Computed values

r2SCAN+rVV10 predicts that perovskite-type BaTiO₃ in which hafnium replaces 6 of the titanium atoms in 8 formula units (P4mm, one SQS, σij = 0) (remark: not checked against measurements) has a largest displacement of O from its ideal site of 0.10 Å. r2SCAN+rVV10 gives perovskite-phase SrTiO₃ with In occupying 1 of the Ti sites and F occupying 1 of the O sites in 4 formula units (most stable of the configurations tested, unstressed, P1 space group) (remark: not checked against measurements) a largest displacement of O from its ideal site of 0.56 Å and a largest displacement of F from its ideal site of 0.48 Å. r2SCAN+rVV10 gives perovskite-type SrTiO₃ in which calcium replaces 4 of the strontium atoms in 8 formula units (one quasi-random cell, (110) film at -2% biaxial strain, space group Pm) (remark: not checked against measurements; for one orientation of the dopants) a largest displacement of O from its ideal site of 0.38 Å. r2SCAN+rVV10 predicts that perovskite-type BaTiO₃ in which hafnium replaces 3 of the titanium atoms in 8 formula units (one quasirandom arrangement, vanishing stress tensor, sp. gr. Cm) (remark: not checked against measurements) has a largest displacement of O from its ideal site of 0.09 Å.